| Formula | Space group | Case | Method | Remark | IP [eV] | expt. |
|---|---|---|---|---|---|---|
| Al<sub>2</sub>InP<sub>2</sub>As (100) surface | Imm2, No. 44 | 6.0 Å film | HSE06@PBE | - | 5.84 | - |
| rutile germania (100) surface | - | 8.9 Å film | HSE06@PBE | - | 9.82 | - |
| HfO2 | P42/nmc | (100) surface, 5.3 Å film | HSE06@PBE | - | 5.78 | - |
| TiSSe | - | freestanding sheet | r2SCAN | - | 6.48 | - |
| InScS<sub>3</sub> (010) surface | Cm, No. 8 | 3.8 Å film | LDA | - | 6.58 | - |
| CuPt-ordered Al<sub>0.5</sub>Ga<sub>0.5</sub>As (11-20) surface | - | 10.0 Å film | r2SCAN | - | 5.42 | - |
| Al<sub>2</sub>CS (11-20) surface | P3m1, No. 156 | 5.2 Å film | HSE06@PBE | - | 5.03 | - |
| VNbO<sub>5</sub> (010) surface | Cm, No. 8 | 9.2 Å film | PBE | - | 6.82 | - |
| SnCr2SiSe6 | - | sheet | PBE | doubtful | 5.62 | - |
| zinc-blende Si<sub>0.5</sub>Ge<sub>0.5</sub> (110) surface | F-43m, No. 216 | 9.9 Å film, hydrogen-capped | HSE06@PBE | - | 4.91 | - |
| Al<sub>3</sub>PAsSb (010) surface | Imm2, No. 44 | 8.2 Å film | PBE | - | 4.94 | - |
| rock-salt BaS | Fm-3m | (110) surface, 15.7 Å film | PBEsol | - | 3.82 | BaS (cubic, Fm-3m): ionisation energy 4.9 eV (298 K, photoelectric threshold) |